Co₂FeGa [Fm3̄m] by DFT (PBEsol) => compression modulus 216 GPa
PbCdSe₂ [R3̄m] by DFT (PBEsol) (remark: without LO-TO splitting) => highest phonon wavenumber at q = 0 (without LO–TO splitting) 152 1/cm
Fe₅Co₂Pt₂Ni [P4/mmm] by DFT (PBEsol) => density of electronic states g(E) within roughly 0.2 eV on either side of the Fermi level 0.808 states/eV per atom, degree of spin polarisation around EF -54.53 %, largest atomic spin magnetic moment 2.746 μB
titanium monosilicide (TiSi) [Cmmm], under biaxial strain of +3% in the (001) plane, other dimensions fixed by PET-OMAD-S (machine-learned potential) => frequency of the lowest Γ-point optical mode (negative values denote imaginary frequencies) 167.0 1/cm